Calculated properties

DFT (r2SCAN) gives cubic BaPbAlSbO6 [F-43m, cubic] an E_form of -2.3 eV per atom. vdW-DF-cx predicts that trigonal InSbSe3 [P321, trigonal] has an E_form of -0.4 eV per atom. r²SCAN+D4 predicts that rhombohedral WOS [R3m, rhombohedral] has a B0 of 82 GPa. r²SCAN+U+rVV10 predicts that the (001) triclinic CuSeO4 surface [P-1, triclinic] has an ionization energy of 8.0 eV. DFT (r2SCAN) predicts that Ni11Ge3Si3 [Pmn21] has a theoretical density of 8.09 g/cm³, an energy relative to the most stable decomposition products of 35 meV/atom, an atomization energy per atom of 4.89 eV per atom and a total DOS at the Fermi energy of 0.51 per eV per atom. DFT (r2SCAN) gives AcSnGe [Cmcm] an E_form of -0.7 eV per atom. DFT (r2SCAN) gives BiCuO3 [R3c] a magnetic moment of 0.0 μ_B/atom. DFT (r2SCAN) gives MgThN2 [R-3m] a mean atomic volume of 15 Å3/atom.